Simulation summary

Q: What does MACE-MPA-0 (machine-learned potential) give for Si4TaTi3 in Pmmm (-3.6% uniaxial strain along [001])?
A: The energy relative to the unstrained cell is 6.998 meV/atom and the uniaxial stress, positive in tension is -3.947 GPa.

Q: What does GFN1-xTB (tight binding) give for SnSi4C5 in R3m (+4.5% biaxial strain in the (0001) plane, other dimensions held)?
A: The energy relative to the unstrained cell is 68.78 meV/atom and the mean in-plane stress, positive in tension is 18.90 GPa.

Task: estimate the SevenNet-l3i5 (machine-learned potential) result for GaN8Sc5Y2 in P4/mmm (-2% biaxial strain in the (001) plane).
Answer: energy relative to the unstrained cell 12.02 meV/atom and mean in-plane stress, positive in tension -8.305 GPa

Task: estimate the AM05 result for HfZrO4 in Pc (+2% uniaxial strain along [010]).
Answer: energy relative to the unstrained cell 4.317 meV/atom and uniaxial stress, positive in tension 6.517 GPa